P2 Ru1 Sc6 (P-62m, no. 189), (10-10) slab, film thickness 6.2 Å by r2SCAN+rVV10+SOC => work function 3.10 eV
C1 In2 Ti4 (I4_1/amd, no. 141), (001) slab, film thickness 12.7 Å by r2SCAN+rVV10 => work function 4.16 eV
As1 Sc1 Y1 (P4/nmm, no. 129), (001) slab, film thickness 15.5 Å by DFT-PBEsol => work function 2.69 eV
Ag3 Cu4 (I4/mmm, no. 139), (100) slab, film thickness 7.1 Å by DFT-r2SCAN => work function 4.19 eV
Hf2Se (dihafnium selenide), (0001) film, approximately 12 Å thick by DFT (LDA) => work function 4.46 eV
Ca1 Sc4 Zn5 (P4/mmm, no. 123), (101) slab, film thickness 9.9 Å by r2SCAN+rVV10 => work function 3.53 eV
Al4 Cu1 Ni2 Pt1 (P4mm, no. 99), (110) slab, film thickness 10.3 Å by DFT-r2SCAN => work function 4.80 eV
Mn1 Mo1 Nb1 Ta1 (P4mm, no. 99), (110) slab, film thickness 8.8 Å by MS0 (remark: doubtful: the cells may be in different spin or electronic states, so their differences needn't come from the stated change) => work function 4.52 eV
Ca2 Rh1 (Fm-3m, no. 225), (111) slab, film thickness 11.8 Å by optB86b-vdW => work function 2.82 eV
Au1 Nb3 (P4/mmm, no. 123), (110) slab, film thickness 7.1 Å by v2-sregTM => work function 4.50 eV
Nb1 Pd1, (100) film, ~9 Å thick, indexed on the ordered crystal's axes, outermost Nb replaced by Ta by v2-sregTM => work function 4.63 eV
Ba1 Mo3 Te3, (0001) film, ~11 Å thick, outermost Ba replaced by Sr by optB88-vdW => work function 3.62 eV
Hf1 O8 Ti1 W2 (Immm, no. 71), (001) slab, film thickness 6.9 Å by DFT-r2SCAN => work function 5.33 eV
Co4 Ga3 Ge1 (P4/mmm, no. 123), (110) slab, film thickness 6.0 Å by DFT-PBEsol => work function 4.90 eV
Hf2 N2 Zr1 (R3m, no. 160), (11-20) slab, film thickness 8.0 Å by DFT-HSE06 => work function 3.41 eV
Pt1 Ru6 (R-3m, no. 166), (11-20) slab, film thickness 4.0 Å by DFT-HSE06 => work function 4.49 eV
Ca1 Rh1 Si1 (P4/nmm, no. 129), (100) slab, film thickness 14.3 Å by DFT-PBEsol => work function 3.53 eV
In1 Pd4 Pt2 (C2/m, no. 12), (100) slab, film thickness 8.6 Å by DFT-HSE06 => work function 4.91 eV
SnSeTe (Pnma), (001) surface, 8.8 Å film by PBEsol+D3 => work function 4.67 eV
Ag4 Al2 Mg1 (R-3m, no. 166), (0001) slab, film thickness 13.9 Å by r2SCAN+rVV10 (remark: doubtful) => work function 3.92 eV
Fe6 Ge6 Mg1 (P6/mmm, no. 191), (10-11) slab, film thickness 3.8 Å by DFT-PBEsol => work function 4.53 eV
C1 N1 Nb2 (Cmc2_1, no. 36), (110) slab, film thickness 4.1 Å by DFT-r2SCAN => work function 2.77 eV
CaCo2Si2, (100) film, about 10 Å thick by HISS => work function 4.07 eV
Au1 Ba2 Cu1 (R3m, no. 160), (11-20) slab, film thickness 4.5 Å by DFT-PBEsol => work function 2.76 eV